Calculated properties

Sc8Zr7N6 in R-3m
functional: r2SCAN meta-GGA
rigidity modulus: 66 GPa
Young's modulus: 167 GPa